Simulation summary

1. Ca2Ir5B4 (Fmmm), neutral Ir vacancy (site 3 of 3), 44-atom cell: HSE06 hybrid DFT density of states within about 0.4 eV of the Fermi energy 0.244 states/eV per atom